Computed values

HSE06 predicts that the point defect Te_S (next to 3 Co and 1 S) in Co3 Cu1 S8 (R-3) (site fraction 1/16) has a density of states N(E) averaged over approximately EF ± 0.4 eV of 0.317 states/eV per atom.

HSE12 predicts that S2 Se5 Y5 (C2/m) has a density of states N(E) averaged over approximately EF ± 0.4 eV of 0.122 states/eV per atom.

MS0 gives a neutral O interstitial in Fr2CuF6 (Fm-3m) (36-atom cell) (remark: doubtful: the cells may differ in a second way, such as a distortion that only some of them made, so their differences needn't come from the stated change) a density of states N(E) averaged over approximately EF ± 0.4 eV of 0.274 states/eV per atom.

r2SCAN gives the point defect Ni_Pd in Fe1 La2 O6 Pd1 (R-3) (site fraction 1/4) (remark: not the ground state) a density of states N(E) averaged over approximately EF ± 0.4 eV of 0.152 states/eV per atom, a spin polarization around the Fermi energy of -61.84 %, a total magnetic moment per cell of 19.97 Bohr magnetons and a max. atomic spin moment ms of 3.814 Bohr magnetons.